DFT results

formula; system; method; remark; apparent barrier (transition state vs. separated reactants) [eV]; activation energy from the adsorbed state [eV]; transition-state energy difference between the inhibited and uninhibited surfaces (inhibited − uninhibited, each at its best site) [eV]
amorphous SiO2 with 4.1 OH per nm²; "reaction O-H* + Ru(tmm)(CO)3 → O-Ru(CO)3(tmm·H)* (Ru(tmm)(CO)3 = tricarbonyl(trimethylenemethane)ruthenium) at a full inhibitor layer of acetic acid (bound by AcOH + OH* → C2H3O2* + H2O; 3.4 per nm²), 1.45 nm² cell"; r²SCAN+rVV10; "not checked against measurements; an unconfirmed saddle; one patch of a glass that a learned potential made; the slab has a lower form"; 1.25; 1.86; 1.08